With HISS, we obtain for Ag₅Sr (space group F4̄3m, No. 216) (2 GPa) (remark: doubtful) a density of states within about 0.2 eV of the Fermi level of 0.392 states/eV per atom.
With DFT (r2SCAN), we obtain for BiFeV (space group P6₃/mmc, No. 194) (remark: doubtful) a volume of 16.5 Å³ per atom.
Calculations on Au (space group R3̄m, No. 166) with AM05 (remark: doubtful) yield an energy relative to the fcc structure of 0.44 meV/atom.
Calculations on CdNiCo₂N (space group P4/mmm, No. 123) with DFT (r2SCAN) yield a magnetic moment of 0.63 μB per atom.
With hybrid DFT (HSE06), we obtain for SnK₂Cl₆ (space group P3̄m1, No. 164) a density of 2.446 g/cm³, a mean distance to the nearest neighbour of 2.638 Å, a lattice constant a of 7.105 Å, a lattice constant c of 6.359 Å and a mean distance from K to its 15 nearest neighbours of 3.806 Å. Measurements on SnK2Cl6 (cubic, Fm-3m) find a density of 2.71 g/cm³.
Calculations on PtFrH (space group Cmcm, No. 63) with BEEF-vdW yield a formation energy of -0.23 eV per atom.
With DFT (PBEsol), we obtain for BiAsOS2 (space group Ima2) a hole mass (harmonic mean over directions) of 0.683 m_e.
Calculations on In3PAs2 (space group I4/mmm) with MACE-MPA-0 (machine-learned potential) yield a shear modulus (Hill average) of 28.89 GPa, a Young's modulus (Hill average) of 75.88 GPa, an elastic constant C11 of 107.4 GPa, an elastic constant C12 of 62.84 GPa, an elastic constant C13 of 37.24 GPa and an elastic constant C33 of 121.4 GPa.